Simulation summary

[optB88-vdW//rev-vdW-DF2] Al(C₂H₅)₂Cl on the Al/Ru-terminated (110) surface of RuAl (remark: the same calculation in rev-vdW-DF2 missed its lab check; some starts fell apart, so it may be short-lived): ΔE_ads (negative for stable adsorption) = -2.29 eV, ΔE_form (ref. Al(s), CH₄(g), HCl(g), H₂(g)) = -0.79 eV
[r2SCAN+rVV10//rev-vdW-DF2] Al(C₂H₅)₃ coadsorbed with a pre-existing acetylacetonate adlayer (2.4 acac per nm²) on an Al/Ni-terminated NiAl(110) slab, 1.64 nm² cell, acac: acetylacetonate (remark: the same calculation in rev-vdW-DF2 missed its lab check on clean surfaces): ΔE_ads (negative for stable adsorption) = -1.12 eV
[RPBE-D3//r2SCAN+rVV10] HNMe2 adsorbed on Ge(100)-(2×1), with one SH and one H on each dimer, and every SH on the same side of the row, coverage 0.78 per nm², intact (remark: not checked against measurements; at best metastable, as a reacted form is lower in r2SCAN+rVV10): binding energy to the surface (negative if bound) = -0.41 eV
[HSE06-D3//r2SCAN+rVV10] H₂O₂ adsorbed on a bare GaAs(110) slab, coverage 0.74 per nm², intact (remark: the same calculation in r2SCAN+rVV10 missed its lab check; at best metastable, as a reacted form is lower in r2SCAN+rVV10): binding energy to the surface (negative if bound) = -0.86 eV
[RPBE//rev-vdW-DF2] Si₂Cl₆ adsorbed on Si-terminated NbSi₂(101̄2) precovered with 5.2 Br per nm², 1.53 nm² cell (remark: the same calculation in rev-vdW-DF2 missed its lab check on clean surfaces; the surface itself rearranges): ΔE_ads (negative for stable adsorption) = 0.40 eV, change in adsorption energy relative to the clean surface (positive = weaker binding) = -0.03 eV
[optB88-vdW//rev-vdW-DF2] HCOOH(ads) on CO-precovered Rh(211) with a CO areal density of 9.4 × 10^14 cm⁻², 1.07 nm² cell (remark: the same calculation in rev-vdW-DF2 missed its lab check on clean surfaces): ΔE_ads (negative for stable adsorption) = -0.78 eV, change in adsorption energy relative to the clean surface (positive = weaker binding) = 0.24 eV
[RPBE//rev-vdW-DF2] Ti(CH3CH(CH3)O)4 adsorbed on Si-terminated C54-TiSi2(111) precovered with 3.3 N(CH3)2 per nm², 1.82 nm² cell (remark: the same calculation in rev-vdW-DF2 missed its lab check on clean surfaces): ΔE_ads (negative for stable adsorption) = 0.45 eV
[rev-vdW-DF2] Cl atom on Al-terminated θ-CuAl₂ (001) in the presence of 5.5 adsorbed Cu per nm², 1.46 nm² cell (remark: this method missed its lab check on clean surfaces; the layer has a lower arrangement that the search missed): ΔE_ads (negative for stable adsorption) = -3.98 eV, change in adsorption energy relative to the clean surface (positive = weaker binding) = -0.08 eV
[r2SCAN+rVV10] Ru(EtCp)2 adsorbed on chlorinated rutile TiO2(110), with 2.6 terminal Cl and 2.6 bridging Cl per nm², coverage 0.87 per nm², intact (remark: not checked against measurements; the gap nearly closes, so it's sensitive to the cell and method; depends on the slab's thickness): binding energy to the surface (negative if bound) = -1.14 eV
[r2SCAN+rVV10//rev-vdW-DF2] Ta(CH₃)₃Cl₂ on the C₂H₅-modified Al₃Ta(110) slab (aluminum termination, initial C₂H₅ surface density 5.0 per nm²), 1.4 nm² cell (remark: the same calculation in rev-vdW-DF2 missed its lab check on clean surfaces): ΔE_ads (negative for stable adsorption) = -0.47 eV
[HSE06-D3//r2SCAN+rVV10] atomic N adsorbed on α-cristobalite SiO2(101) with 4.9 NH2 per nm², coverage 0.61 per nm² (remark: not checked against measurements; the surface is metastable, as it has a lower form; at best metastable, as a reacted form is lower in r2SCAN+rVV10): binding energy to the surface (negative if bound) = -0.39 eV, ΔE_ads relative to ½ N₂(g) = 4.52 eV
[RPBE//rev-vdW-DF2] NiCp(NO) adsorbed on Si-terminated NiSi2(111) precovered with 5.2 I per nm², 1.15 nm² cell (remark: the same calculation in rev-vdW-DF2 missed its lab check on clean surfaces; an adsorbed state may be short-lived): ΔE_ads (negative for stable adsorption) = 1.36 eV